DFT results

* rocksalt calcium sulphide(001) slab, slab thickness = 5.6 Å: PET-MAD-S 1.6+D3(BJ) (machine-learned potential) specific surface energy 0.65 J m-2